First-principles data

hydroxylated α-cristobalite SiO₂(101) with 4.9 single silanols per nm², reaction O-H* + SiH3(NSi2H6) → O-SiH3* + disilazane (first ligand exchange), lateral cell area of 1.63 nm² | ωB97M-V//r2SCAN+rVV10 (remark: not checked against measurements) | E_ads of the unreacted molecule (negative = bound) -0.53 eV | E_rxn (separated products vs. separated reactants) -0.50 eV | product-complex energy relative to the separated reactants (products adsorbed, not yet desorbed) -0.98 eV | energy required to desorb the gaseous product 0.48 eV
silicon (100)-(2×1) with a single fluorine on each dimer atom, etch step (*Si)2(*SiF)Si• + Cl2(g) → (*Si)2(*SiF)SiCl + Cl(g) (the dangling bond taking Cl from Cl2), A = 1.18 nm² per surface cell | RPBE//r2SCAN+rVV10 (remark: not checked against measurements; without the halogen atom's spin-orbit coupling) | adsorption energy E_ads prior to reaction, with negative values for exothermic adsorption 0.10 eV